formula, symmetry, system, functional, result
tetragonal USiSe, "I4/mmm, #139", -, DFT (LDA), DOS within ~0.2 eV of EF 1.651 states/eV per atom; spin polarization around the Fermi energy 63.14 %; maximum local spin moment 1.318 μB
MgZr, -, "thin film exposing the (001) face, ~10 Å slab cut parallel to {100} of the cubic parent structure, with Zn occupying the outermost Mg sites", DFT-PBEsol, DOS within ~0.2 eV of EF 1.194 states/eV per atom
tetragonal Ba₉In₄ (101), "I4/m, #87", 10.8 Å slab, DFT-r2SCAN, DOS within ~0.2 eV of EF 0.884 states/eV per atom
orthorhombic YZn₄Ga₂ (110), "Cmmm, #65", 11.6 Å slab, DFT-PBEsol, DOS within ~0.2 eV of EF 0.346 states/eV per atom